Relaxed structures from a DFT study of these cases:
- bis(tert-butylimido)bis(dimethylamido)molybdenum adsorbed on a full inhibitor layer of aniline (bound by aniline → C6H6N* + ½ H2; 2.7 per nm²) on bare W(110)
- the reaction [C6H5N]H* + Mo(NtBu)2(NMe2)2 → [C6H5N]Mo(NtBu)2(NMe2)* + HNMe2 (Mo(NtBu)2(NMe2)2 = bis(tert-butylimido)bis(dimethylamido)molybdenum) at a full inhibitor layer of aniline (bound by aniline → C6H6N* + ½ H2; 2.7 per nm²) on bare W(110)
- the reaction Mo(NtBu)2(NMe2)2 → Mo(NtBu)2(NMe2)* + NMe2* (Mo(NtBu)2(NMe2)2 = bis(tert-butylimido)bis(dimethylamido)molybdenum) at a full inhibitor layer of aniline (bound by aniline → C6H6N* + ½ H2; 2.7 per nm²) on bare W(110)
- the reaction Mo(NtBu)2(NMe2)2 → Mo(NtBu)(NMe2)2* + NtBu* (Mo(NtBu)2(NMe2)2 = bis(tert-butylimido)bis(dimethylamido)molybdenum) at a full inhibitor layer of aniline (bound by aniline → C6H6N* + ½ H2; 2.7 per nm²) on bare W(110)
- bis(tert-butylimido)bis(dimethylamido)molybdenum adsorbed on a full inhibitor layer of aniline (bound by aniline → C6H6N* + ½ H2; 2.7 per nm²), less one molecule per cell, on bare W(110)
- the reaction [C6H5N]H* + Mo(NtBu)2(NMe2)2 → [C6H5N]Mo(NtBu)2(NMe2)* + HNMe2 (Mo(NtBu)2(NMe2)2 = bis(tert-butylimido)bis(dimethylamido)molybdenum) at a full inhibitor layer of aniline (bound by aniline → C6H6N* + ½ H2; 2.7 per nm²), less one molecule per cell, on bare W(110)
- the reaction Mo(NtBu)2(NMe2)2 → Mo(NtBu)2(NMe2)* + NMe2* (Mo(NtBu)2(NMe2)2 = bis(tert-butylimido)bis(dimethylamido)molybdenum) at a full inhibitor layer of aniline (bound by aniline → C6H6N* + ½ H2; 2.7 per nm²), less one molecule per cell, on bare W(110)
- the reaction Mo(NtBu)2(NMe2)2 → Mo(NtBu)(NMe2)2* + NtBu* (Mo(NtBu)2(NMe2)2 = bis(tert-butylimido)bis(dimethylamido)molybdenum) at a full inhibitor layer of aniline (bound by aniline → C6H6N* + ½ H2; 2.7 per nm²), less one molecule per cell, on bare W(110)

They can include metastable forms and reference structures, such as a clean host or a free molecule. Learned potentials proposed many of the starting structures, and made any amorphous part.

A slab (C34H47MoN7W84), relaxed in r2SCAN+rVV10 with the first 42 atoms held:
173
Lattice="12.9382 0 0 -5.9863 11.47 0 0 0 30" pbc="T T F"
W 3.862 0.273 6
W 11.586 0.819 6
W 6.373 1.365 6
W 1.159 1.912 6
W 8.883 2.458 6
W 3.669 3.004 6
W -1.545 3.55 6
W 6.179 4.096 6
W 0.965 4.643 6
W 8.69 5.189 6
W 3.476 5.735 6
W -1.738 6.281 6
W 5.986 6.827 6
W 0.772 7.374 6
W 8.497 7.92 6
W 3.283 8.466 6
W -1.931 9.012 6
W 5.793 9.558 6
W 0.579 10.104 6
W -4.635 10.651 6
W 3.09 11.197 6
W 0 0 8.235
W 7.724 0.546 8.235
W 2.51 1.092 8.235
W 10.235 1.639 8.235
W 5.021 2.185 8.235
W -0.193 2.731 8.235
W 7.531 3.277 8.235
W 2.317 3.823 8.235
W 10.042 4.37 8.235
W 4.828 4.916 8.235
W -0.386 5.462 8.235
W 7.338 6.008 8.235
W 2.124 6.554 8.235
W -3.09 7.101 8.235
W 4.635 7.647 8.235
W -0.579 8.193 8.235
W 7.145 8.739 8.235
W 1.931 9.285 8.235
W -3.283 9.832 8.235
W 4.441 10.378 8.235
W -0.772 10.924 8.235
W -1.55 3.557 10.445
W 6.195 4.062 10.45
W 0.764 7.401 10.431
W 3.285 8.457 10.444
W 0.589 10.112 10.432
W 3.104 11.173 10.441
W 3.882 0.294 10.466
W 11.589 0.843 10.463
W 6.356 1.353 10.477
W 1.157 1.916 10.531
W 8.888 2.457 10.478
W 3.656 3.003 10.524
W 0.969 4.642 10.493
W 8.698 5.194 10.462
W 3.463 5.738 10.486
W -1.754 6.285 10.464
W 5.986 6.819 10.459
W 8.489 7.922 10.479
W -1.935 9.02 10.462
W 5.801 9.559 10.515
W -4.633 10.659 10.495
W 10.261 1.712 12.581
W 7.555 3.309 12.597
W 4.88 4.808 12.637
W -0.39 5.512 12.558
W 7.289 6.039 12.643
W 2.078 6.561 12.642
W -0.605 8.194 12.61
W -3.288 9.785 12.609
W 4.393 10.422 12.601
W 7.811 0.557 12.681
W 2.616 1.044 12.703
W -0.188 2.779 12.687
W 10.027 4.399 12.7
W -3.063 7.126 12.67
W 4.614 7.644 12.711
W 7.077 8.747 12.689
W 1.92 9.262 12.68
W -0.715 10.9 12.67
W 12.782 0.024 12.829
W 5.096 2.118 12.905
W 2.258 3.893 12.861
N 2.609 5.569 14.405
N 9.904 5.744 14.429
N 1.011 3.045 14.457
C 3.989 5.962 14.552
C 0.129 9.519 14.587
C -5.16 10.331 14.58
C -3.794 10.967 14.56
C 6.269 0.54 14.676
C 1.003 1.636 14.664
C 6.32 5.15 14.674
C 2.347 10.594 14.713
C 7.725 0.459 14.822
C 2.273 0.947 14.812
C 4.895 4.848 14.771
H 8.978 5.695 14.834
C 6.81 6.515 14.815
C 5.805 7.596 14.829
C 1.57 9.374 14.823
C -0.536 10.81 14.808
N 5.624 1.802 14.877
H -0.601 4.832 14.854
C 4.392 7.316 14.885
H -0.468 8.648 14.916
H 7.812 9.283 14.899
C -0.245 1.015 15.022
H 6.967 4.365 15.064
H -3.035 10.378 15.084
H 3.384 10.544 15.066
C 6.628 11.081 15.068
H 11.858 1.637 15.327
H 0.711 3.572 15.274
H 2.06 5.621 15.259
H 8.21 1.212 15.433
H 4.517 4.032 15.38
H 3.716 7.987 15.4
H 6.093 8.501 15.352
H 2.997 1.356 15.51
C -2.152 6.157 15.453
H 7.647 6.666 15.494
H 1.907 8.563 15.46
H 5.778 10.579 15.513
H -1.398 10.88 15.462
C -0.865 5.63 15.559
H -3.557 7.543 16.309
C -2.572 7.097 16.405
C -0.036 6.002 16.613
H 0.937 5.539 16.736
Mo 5.53 2.228 16.876
H 1.187 2.232 17.093
H 8.351 3.103 17.084
H 8.257 4.87 17.109
H 0.827 9.834 17.315
N 6.427 3.882 17.434
H 6.105 5.958 17.378
C -1.735 7.478 17.442
H 2.842 11.373 17.388
H 2.435 0.111 17.545
N 3.873 2.395 17.471
C 7.867 3.951 17.572
C -0.461 6.928 17.557
N 6.408 0.974 17.709
H 4.696 4.987 17.835
H 1.627 3.733 17.938
C 5.775 5.073 17.938
C 1.526 2.651 18.041
H -2.081 8.206 18.167
C 0.597 10.119 18.343
C 8.575 0.168 18.415
C 2.868 2.035 18.447
H 0.187 7.208 18.377
C 2.74 0.509 18.516
H -0.483 10.043 18.482
C 7.057 0.076 18.626
H 8.928 1.181 18.614
H 8.172 3.965 18.629
H 3.7 0.066 18.785
H 0.764 2.447 18.798
H 6.02 5.235 18.999
H 1.089 9.42 19.023
H 3.104 10.951 19.091
H 1.994 0.221 19.261
C 3.293 2.595 19.81
H 3.38 3.682 19.76
C 6.708 0.475 20.063
H 4.262 2.188 20.101
H 5.637 0.367 20.239
H 6.986 1.515 20.246
H 2.556 2.341 20.576
H 1.256 11.309 20.773

A slab (C30H48MoN7W84), relaxed in r2SCAN+rVV10 with the first 42 atoms held:
170
Lattice="12.9382 0 0 -5.9863 11.47 0 0 0 30" pbc="T T F"
W 3.862 0.273 6
W 11.586 0.819 6
W 6.373 1.365 6
W 1.159 1.912 6
W 8.883 2.458 6
W 3.669 3.004 6
W -1.545 3.55 6
W 6.179 4.096 6
W 0.965 4.643 6
W 8.69 5.189 6
W 3.476 5.735 6
W -1.738 6.281 6
W 5.986 6.827 6
W 0.772 7.374 6
W 8.497 7.92 6
W 3.283 8.466 6
W -1.931 9.012 6
W 5.793 9.558 6
W 0.579 10.104 6
W -4.635 10.651 6
W 3.09 11.197 6
W 0 0 8.235
W 7.724 0.546 8.235
W 2.51 1.092 8.235
W 10.235 1.639 8.235
W 5.021 2.185 8.235
W -0.193 2.731 8.235
W 7.531 3.277 8.235
W 2.317 3.823 8.235
W 10.042 4.37 8.235
W 4.828 4.916 8.235
W -0.386 5.462 8.235
W 7.338 6.008 8.235
W 2.124 6.554 8.235
W -3.09 7.101 8.235
W 4.635 7.647 8.235
W -0.579 8.193 8.235
W 7.145 8.739 8.235
W 1.931 9.285 8.235
W -3.283 9.832 8.235
W 4.441 10.378 8.235
W -0.772 10.924 8.235
W 3.871 0.277 10.443
W 0.757 7.4 10.443
W 3.289 8.445 10.45
W 0.591 10.104 10.433
W 3.114 11.165 10.421
W 11.59 0.84 10.46
W 6.355 1.362 10.465
W 1.151 1.924 10.533
W 8.882 2.452 10.477
W 3.638 3.014 10.483
W -1.552 3.558 10.453
W 6.205 4.08 10.475
W 0.961 4.647 10.501
W 8.689 5.173 10.466
W 3.462 5.742 10.489
W -1.749 6.296 10.464
W 6.001 6.813 10.469
W 8.495 7.914 10.486
W -1.924 9.033 10.476
W 5.809 9.549 10.514
W -4.628 10.661 10.5
W 7.848 0.52 12.598
W 10.255 1.69 12.596
W 10.015 4.358 12.614
W 4.85 4.863 12.631
W -0.438 5.529 12.584
W -3.098 7.135 12.615
W -0.617 8.247 12.642
W -3.281 9.827 12.633
W 4.413 10.408 12.581
W 2.629 1.068 12.702
W 5.03 2.157 12.657
W -0.187 2.78 12.704
W 7.518 3.26 12.719
W 7.369 5.994 12.721
W 2.065 6.557 12.666
W 4.637 7.619 12.725
W 7.105 8.729 12.7
W 1.931 9.237 12.673
W -0.687 10.934 12.706
W 12.793 0.018 12.814
W 2.273 3.912 12.876
N 6.27 2.121 14.376
N 2.673 5.564 14.433
N 1.003 3.115 14.485
C 6.61 0.719 14.555
C 4.054 5.974 14.596
C -5.1 10.369 14.608
C -3.749 11.03 14.588
C 1.016 1.71 14.703
C 0.09 9.771 14.72
C 2.462 10.52 14.698
C 8.028 0.454 14.762
C 2.287 1.019 14.821
C 4.999 4.894 14.82
C 5.839 7.663 14.846
C 1.52 9.437 14.848
C -0.387 11.158 14.84
C 6.414 5.237 14.886
C 6.849 6.595 14.926
C 4.424 7.349 14.891
C -0.229 1.061 14.996
H -0.404 5.59 14.958
H 7.874 9.337 14.967
H 3.485 10.335 15.048
C 6.665 11.119 15.042
H -0.589 9.012 15.128
H -2.97 10.479 15.124
H 6.043 2.609 15.244
H 10.603 3.965 15.163
H 8.629 1.175 15.31
H 11.866 1.667 15.309
H 0.599 3.646 15.256
H 4.634 4.02 15.345
H 7.09 4.498 15.306
H 2.135 5.539 15.3
H 6.093 8.59 15.346
H 3.73 8.005 15.402
H 3.021 1.423 15.508
H 7.772 6.812 15.45
H 1.783 8.584 15.466
H 5.825 10.614 15.501
H -1.232 11.399 15.479
H -1.443 6.661 15.886
C -0.683 5.877 16.006
C 10.498 4.258 16.228
H 9.717 5.031 16.274
H 2.892 3.428 16.521
H 0.206 6.305 16.474
N -1.178 4.748 16.744
H 10.166 3.382 16.788
H 10.927 0.62 17.17
H 3.338 5.845 17.234
H 0.561 0.515 17.517
C 3.131 3.107 17.537
H 4.2 2.882 17.593
H 2.566 2.197 17.747
C 10.808 0.48 18.245
C 3.543 5.484 18.243
H 4.617 5.298 18.321
Mo -0.382 4.148 18.449
N 1.345 4.49 18.397
H 4.729 10.881 18.448
C 2.752 4.203 18.535
C 0.365 0.363 18.579
H 9.886 0.976 18.556
N -0.85 2.473 18.684
H 7.242 10.759 18.769
C 12.01 1.071 18.996
H 3.271 6.269 18.952
H 1.207 0.758 19.15
C 3.027 3.731 19.967
N -1.093 5.165 19.97
H 4.09 3.519 20.103
H 10.13 3.967 20.135
H 0.499 6.519 20.109
H 2.456 2.824 20.177
C 11.8 0.926 20.508
H -1.084 7.194 20.541
C -2.342 4.824 20.62
H 9.891 5.665 20.582
C -0.448 6.3 20.598
H 2.729 4.499 20.683
H 10.885 1.433 20.817
H 5.737 11.34 20.781
H -0.299 1.368 21.048
H -2.18 4.576 21.68
H -0.258 6.101 21.663

A slab (C30H48MoN7W84), relaxed in r2SCAN+rVV10 with the first 42 atoms held:
170
Lattice="12.9382 0 0 -5.9863 11.47 0 0 0 30" pbc="T T F"
W 3.862 0.273 6
W 11.586 0.819 6
W 6.373 1.365 6
W 1.159 1.912 6
W 8.883 2.458 6
W 3.669 3.004 6
W -1.545 3.55 6
W 6.179 4.096 6
W 0.965 4.643 6
W 8.69 5.189 6
W 3.476 5.735 6
W -1.738 6.281 6
W 5.986 6.827 6
W 0.772 7.374 6
W 8.497 7.92 6
W 3.283 8.466 6
W -1.931 9.012 6
W 5.793 9.558 6
W 0.579 10.104 6
W -4.635 10.651 6
W 3.09 11.197 6
W 0 0 8.235
W 7.724 0.546 8.235
W 2.51 1.092 8.235
W 10.235 1.639 8.235
W 5.021 2.185 8.235
W -0.193 2.731 8.235
W 7.531 3.277 8.235
W 2.317 3.823 8.235
W 10.042 4.37 8.235
W 4.828 4.916 8.235
W -0.386 5.462 8.235
W 7.338 6.008 8.235
W 2.124 6.554 8.235
W -3.09 7.101 8.235
W 4.635 7.647 8.235
W -0.579 8.193 8.235
W 7.145 8.739 8.235
W 1.931 9.285 8.235
W -3.283 9.832 8.235
W 4.441 10.378 8.235
W -0.772 10.924 8.235
W 3.871 0.278 10.444
W 0.757 7.4 10.444
W 0.591 10.104 10.433
W 3.114 11.164 10.421
W 11.59 0.839 10.46
W 6.355 1.363 10.465
W 1.151 1.923 10.533
W 8.882 2.451 10.478
W 3.639 3.013 10.483
W -1.552 3.557 10.454
W 6.205 4.081 10.474
W 0.961 4.647 10.501
W 8.69 5.173 10.466
W 3.462 5.742 10.489
W -1.749 6.296 10.464
W 6.001 6.813 10.469
W 8.495 7.914 10.486
W 3.289 8.445 10.45
W -1.925 9.033 10.477
W 5.809 9.549 10.514
W -4.628 10.66 10.5
W 7.849 0.519 12.598
W 10.255 1.689 12.596
W 10.016 4.358 12.614
W 4.852 4.863 12.631
W -0.439 5.53 12.585
W -3.097 7.136 12.615
W -0.618 8.247 12.643
W -3.28 9.827 12.634
W 4.413 10.407 12.58
W 2.63 1.068 12.706
W 5.032 2.157 12.658
W -0.187 2.78 12.704
W 7.52 3.261 12.719
W 7.37 5.993 12.722
W 2.064 6.558 12.666
W 4.638 7.618 12.725
W 7.105 8.729 12.701
W 1.931 9.237 12.673
W -0.686 10.935 12.706
W 12.796 0.019 12.812
W 2.274 3.912 12.874
N 6.275 2.123 14.376
N 2.674 5.565 14.432
N 1.006 3.114 14.482
C 6.613 0.721 14.556
C 4.055 5.973 14.596
C -5.096 10.368 14.61
C -3.744 11.03 14.592
C 1.02 1.708 14.697
C 0.087 9.774 14.723
C 2.461 10.519 14.699
C 8.029 0.454 14.763
C 2.292 1.019 14.824
C 4.999 4.894 14.82
C 5.841 7.662 14.846
C 1.517 9.437 14.848
C -0.386 11.161 14.841
C 6.414 5.236 14.884
C 6.85 6.594 14.926
C 4.425 7.348 14.89
C -0.226 1.06 14.993
H -0.404 5.582 14.962
H 7.877 9.337 14.97
H 3.483 10.332 15.048
C 6.669 11.118 15.041
H -0.592 9.017 15.133
H -2.966 10.479 15.13
H 6.048 2.612 15.243
H 10.59 3.935 15.178
H 8.632 1.175 15.308
H 11.87 1.666 15.311
H 0.604 3.644 15.255
H 4.633 4.019 15.345
H 7.089 4.498 15.306
H 2.136 5.54 15.299
H 6.094 8.589 15.347
H 3.732 8.005 15.402
H 3.018 1.425 15.52
H 7.773 6.81 15.452
H 1.779 8.584 15.466
H 5.828 10.614 15.498
H -1.233 11.405 15.476
H -1.456 6.643 15.888
C -0.69 5.866 16.009
C 10.493 4.244 16.239
H 9.719 5.024 16.277
H 2.896 3.454 16.532
H 0.194 6.299 16.48
N -1.178 4.731 16.745
H 10.156 3.379 16.812
H 10.954 0.597 17.201
H 3.297 5.887 17.229
H 0.592 0.538 17.511
C 3.142 3.145 17.549
H 4.215 2.939 17.605
H 2.593 2.228 17.767
C 3.514 5.535 18.238
C 10.855 0.45 18.277
H 4.592 5.37 18.31
N 1.336 4.503 18.404
Mo -0.387 4.147 18.458
C 2.747 4.242 18.541
H 4.804 10.848 18.477
C 0.417 0.385 18.577
H 9.926 0.921 18.604
N -0.837 2.468 18.701
H -5.617 10.78 18.77
H 3.231 6.318 18.944
C 12.054 1.065 19.013
H 1.259 0.8 19.133
C 3.033 3.785 19.975
N -1.113 5.162 19.976
H 4.101 3.595 20.111
H 0.448 6.555 20.079
H 2.482 2.868 20.193
H 10.157 3.908 20.199
C 11.868 0.913 20.528
H -1.143 7.198 20.525
H 9.866 5.605 20.619
C -0.487 6.319 20.583
H 2.721 4.551 20.687
C -2.336 4.79 20.658
H 10.943 1.393 20.849
H 5.84 11.326 20.801
H -0.237 1.38 21.056
H -0.278 6.135 21.647
H -2.143 4.57 21.718

A slab (C30H48MoN7W84), relaxed in r2SCAN+rVV10 with the first 42 atoms held:
170
Lattice="12.9382 0 0 -5.9863 11.47 0 0 0 30" pbc="T T F"
W 3.862 0.273 6
W 11.586 0.819 6
W 6.373 1.365 6
W 1.159 1.912 6
W 8.883 2.458 6
W 3.669 3.004 6
W -1.545 3.55 6
W 6.179 4.096 6
W 0.965 4.643 6
W 8.69 5.189 6
W 3.476 5.735 6
W -1.738 6.281 6
W 5.986 6.827 6
W 0.772 7.374 6
W 8.497 7.92 6
W 3.283 8.466 6
W -1.931 9.012 6
W 5.793 9.558 6
W 0.579 10.104 6
W -4.635 10.651 6
W 3.09 11.197 6
W 0 0 8.235
W 7.724 0.546 8.235
W 2.51 1.092 8.235
W 10.235 1.639 8.235
W 5.021 2.185 8.235
W -0.193 2.731 8.235
W 7.531 3.277 8.235
W 2.317 3.823 8.235
W 10.042 4.37 8.235
W 4.828 4.916 8.235
W -0.386 5.462 8.235
W 7.338 6.008 8.235
W 2.124 6.554 8.235
W -3.09 7.101 8.235
W 4.635 7.647 8.235
W -0.579 8.193 8.235
W 7.145 8.739 8.235
W 1.931 9.285 8.235
W -3.283 9.832 8.235
W 4.441 10.378 8.235
W -0.772 10.924 8.235
W 3.876 0.277 10.436
W 0.75 7.388 10.447
W 3.282 8.444 10.449
W 0.593 10.108 10.431
W 3.117 11.17 10.423
W 11.595 0.836 10.46
W 6.365 1.37 10.47
W 1.157 1.92 10.522
W 8.891 2.466 10.496
W 3.647 3.013 10.482
W -1.545 3.568 10.476
W 6.206 4.08 10.464
W 0.969 4.65 10.506
W 8.691 5.167 10.475
W 3.456 5.744 10.486
W -1.75 6.281 10.475
W 5.99 6.815 10.463
W 8.483 7.919 10.465
W -1.921 9.032 10.458
W 5.805 9.547 10.515
W -4.631 10.655 10.497
W 7.858 0.524 12.606
W 10.286 1.692 12.607
W 4.849 4.866 12.63
W -3.118 7.166 12.567
W -0.607 8.26 12.621
W -3.281 9.831 12.616
W 4.414 10.413 12.582
W 2.652 1.054 12.706
W 5.048 2.159 12.654
W -0.16 2.743 12.657
W 10.023 4.354 12.742
W -0.489 5.564 12.675
W 7.326 6.003 12.669
W 2.021 6.546 12.676
W 4.613 7.628 12.715
W 7.086 8.715 12.712
W 1.931 9.242 12.662
W -0.682 10.935 12.695
W 12.824 0.004 12.822
W 7.561 3.269 12.77
W 2.282 3.892 12.838
N 6.232 2.112 14.388
N 1.067 3.023 14.417
N 2.633 5.564 14.432
N -1.842 5.209 14.464
C 6.58 0.712 14.561
C 1.093 1.615 14.643
C 4.006 5.988 14.592
H -2.657 7.267 14.559
C -5.001 10.284 14.622
C -3.654 10.961 14.593
C 0.066 9.763 14.703
C 2.434 10.52 14.705
C 7.996 0.448 14.765
C 2.375 0.954 14.826
C 4.954 4.91 14.788
C 6.362 5.283 14.767
C 5.78 7.696 14.849
C 1.499 9.43 14.836
C -0.409 11.146 14.834
C 6.808 6.645 14.868
C 4.372 7.36 14.892
C -0.136 0.959 15.01
H 7.973 9.252 14.981
H 3.461 10.339 15.05
H -1.272 3.315 15.149
H 7.08 4.531 15.115
H -0.608 9.003 15.117
H -2.873 10.412 15.125
C 6.778 11.029 15.075
H 0.748 3.57 15.211
C -2.366 6.377 15.174
H 8.598 1.183 15.294
H 11.951 1.532 15.342
H 5.978 2.595 15.253
H 2.092 5.545 15.295
H 4.625 4.046 15.354
H 3.666 8.02 15.38
H 6.03 8.617 15.361
H 7.702 6.823 15.455
H 1.756 8.576 15.454
H 5.933 10.522 15.52
H -1.263 11.387 15.457
H 3.067 1.376 15.551
C -1.506 4.29 15.555
H 9.707 6.09 15.785
H -1.59 6.81 15.826
H 10.577 4.169 16.235
H -0.666 4.682 16.156
H 10.633 0.423 16.8
Mo 8.021 3.542 17.032
H 6.173 1.161 17.351
H 4.538 1.848 17.379
N 6.094 3.263 17.409
H -3.74 7.675 17.361
H 4.221 4.201 17.622
H 5.611 5.3 17.591
H 2.408 11.021 17.58
H 11.479 1.688 17.706
N 8.853 2.145 17.672
N 8.487 5.089 17.722
C 10.842 0.807 17.8
C 5.562 1.96 17.768
C 5.264 4.33 17.943
H -1.902 6.055 17.964
H 7.615 7.554 18.143
C 8.689 7.429 18.295
H 11.381 0.041 18.363
C 9.524 1.169 18.486
C 2.647 11.392 18.58
C 9.003 5.989 18.725
H 5.512 1.834 18.86
C -2.424 5.808 18.889
H 5.276 4.322 19.043
H 7.701 0.16 19.093
H -2.195 4.772 19.146
H -3.919 8.135 19.061
H 3.158 10.601 19.135
H -2.047 6.458 19.682
H 10.419 2.622 19.821
C 9.783 1.738 19.882
H 7.217 5.806 19.94
C 8.296 5.68 20.051
H 8.495 4.649 20.347
H 8.84 2.023 20.353
H 10.278 0.995 20.512
H 8.648 6.35 20.838

A slab (C30H48MoN7W84), relaxed in r2SCAN+rVV10 with the first 42 atoms held:
170
Lattice="12.9382 0 0 -5.9863 11.47 0 0 0 30" pbc="T T F"
W 3.862 0.273 6
W 11.586 0.819 6
W 6.373 1.365 6
W 1.159 1.912 6
W 8.883 2.458 6
W 3.669 3.004 6
W -1.545 3.55 6
W 6.179 4.096 6
W 0.965 4.643 6
W 8.69 5.189 6
W 3.476 5.735 6
W -1.738 6.281 6
W 5.986 6.827 6
W 0.772 7.374 6
W 8.497 7.92 6
W 3.283 8.466 6
W -1.931 9.012 6
W 5.793 9.558 6
W 0.579 10.104 6
W -4.635 10.651 6
W 3.09 11.197 6
W 0 0 8.235
W 7.724 0.546 8.235
W 2.51 1.092 8.235
W 10.235 1.639 8.235
W 5.021 2.185 8.235
W -0.193 2.731 8.235
W 7.531 3.277 8.235
W 2.317 3.823 8.235
W 10.042 4.37 8.235
W 4.828 4.916 8.235
W -0.386 5.462 8.235
W 7.338 6.008 8.235
W 2.124 6.554 8.235
W -3.09 7.101 8.235
W 4.635 7.647 8.235
W -0.579 8.193 8.235
W 7.145 8.739 8.235
W 1.931 9.285 8.235
W -3.283 9.832 8.235
W 4.441 10.378 8.235
W -0.772 10.924 8.235
W 3.875 0.279 10.438
W 11.597 0.832 10.45
W 0.75 7.387 10.448
W 0.599 10.111 10.433
W 3.11 11.177 10.439
W 6.377 1.356 10.486
W 1.156 1.92 10.52
W 8.892 2.464 10.483
W 3.646 3.011 10.48
W -1.544 3.572 10.469
W 6.205 4.08 10.467
W 0.967 4.651 10.508
W 8.687 5.169 10.472
W 3.456 5.744 10.49
W -1.75 6.284 10.476
W 5.99 6.812 10.464
W 8.482 7.917 10.469
W 3.283 8.445 10.45
W -1.922 9.031 10.455
W 5.801 9.547 10.514
W -4.63 10.657 10.494
W 7.867 0.517 12.649
W 10.297 1.696 12.577
W 4.851 4.858 12.63
W -3.122 7.17 12.571
W -0.609 8.254 12.62
W -3.282 9.835 12.613
W 4.416 10.406 12.589
W 2.639 1.056 12.707
W 5.031 2.16 12.656
W -0.16 2.744 12.654
W 7.541 3.257 12.723
W 10.02 4.361 12.707
W -0.494 5.56 12.687
W 7.335 5.993 12.695
W 2.02 6.548 12.677
W 4.623 7.618 12.729
W 7.085 8.722 12.694
W 1.934 9.238 12.664
W -0.697 10.926 12.684
W 12.81 0.004 12.816
W 2.278 3.895 12.841
N 6.255 2.085 14.375
N 1.045 3.04 14.423
N 2.652 5.549 14.424
C 6.563 0.672 14.511
N -1.869 5.175 14.479
C 1.064 1.631 14.65
C 4.03 5.957 14.589
H -2.624 7.235 14.603
C -5.031 10.296 14.611
C -3.687 10.973 14.588
H 8.695 1.145 14.731
C 0.017 9.733 14.694
C 2.416 10.42 14.689
C 2.345 0.965 14.829
C 4.961 4.864 14.807
C 6.381 5.197 14.839
C 5.824 7.63 14.849
C 1.44 9.352 14.825
C -0.449 11.125 14.811
C 6.828 6.555 14.906
C 4.406 7.328 14.898
C 7.958 0.357 15.011
C -0.169 0.969 15.001
H 7.947 9.26 14.958
H -1.32 3.257 15.095
H -0.679 8.989 15.101
H 3.423 10.198 15.059
H -2.903 10.419 15.113
C 6.743 11.037 15.058
H 0.709 3.591 15.209
H 7.056 4.443 15.233
C -2.384 6.332 15.213
H 11.908 1.53 15.332
H 6.091 2.553 15.27
H 4.59 3.99 15.332
H 2.115 5.514 15.289
H 3.717 7.984 15.417
H 1.665 8.483 15.436
H 6.095 8.55 15.353
H -1.288 11.379 15.449
C -1.644 4.186 15.541
H 7.739 6.759 15.457
H 5.882 10.532 15.472
H 3.041 1.381 15.554
H 9.662 6.062 15.79
H -1.621 6.718 15.909
H 10.366 3.987 16.091
H -0.898 4.549 16.269
H 8.22 4.436 17.062
Mo 7.804 0.425 17.181
H 5.708 4.234 17.287
H 5.482 9.894 17.361
H 11.86 0.934 17.613
N 7.22 2.016 17.655
H 0.213 8.507 17.66
H -1.559 10.226 17.654
N 0.505 10.582 17.811
H 4.88 0.452 17.904
H 1.891 9.01 17.92
N 3.363 11.438 17.869
C 8.315 4.14 18.108
H 9.28 3.648 18.242
C 0.858 9.227 18.184
C -0.861 10.896 18.175
C 5.826 3.883 18.312
C 5.127 9.877 18.391
H 5.011 3.193 18.542
C 7.18 3.19 18.498
H 4.408 9.062 18.494
C 11.467 0.888 18.63
H 8.289 5.041 18.726
C 4.472 11.214 18.761
H 10.987 1.841 18.863
H 5.749 4.745 18.978
H 5.979 9.677 19.045
H 12.303 0.74 19.317
H 0.725 9.066 19.264
H -1.022 10.767 19.256
C 7.342 2.76 19.959
H 8.317 2.294 20.104
H 6.57 2.038 20.231
C 3.946 11.131 20.199
H 3.186 10.352 20.278
H 9.486 0.608 20.502
H 7.265 3.624 20.622
H 4.762 10.895 20.886
